According to r2SCAN+rVV10 with HSE06 band edges, the trigonal CaZn2P2(10-11)/rhombohedral KHoS2(10-11) interface, fit 2 (remark: 4f levels left out) has a valence-band offset (CaZn2P2 minus KHoS2) of 1.58 eV and a conduction-band offset (CaZn2P2 minus KHoS2) of -0.108 eV.

At the r2SCAN+rVV10 with HSE06 band edges level, hexagonal Be(10-10) on top of cubic LaAlO3(110) (remark: this method failed a lab check: a barrier's change between two metals on one substrate) shows an electron injection barrier of 0.741 eV and a hole injection barrier of 4.13 eV.

At the r2SCAN+rVV10 with HSE06 band edges level, the monoclinic ZrO2(11-1)/wurtz-stannite AgCd2GaS4(100) interface shows a valence-band offset (ZrO2 minus AgCd2GaS4) of -1.98 eV and a conduction-band offset (ZrO2 minus AgCd2GaS4) of 1.00 eV.

According to r2SCAN with HSE06 band edges, Sb3Zr on amorphous SiO2 (remark: a learned potential made the glass; doubtful) has a hole injection barrier of 4.80 eV.